Calculated properties

When a Niᵢ center in tetragonal ZrO₂ is calculated with DD-RSH-CAM (remark: a further charge may be stable; a lower state may be missing; this method missed its lab check), the highest stable charge is 4 e and the lowest stable charge is 0.00 e.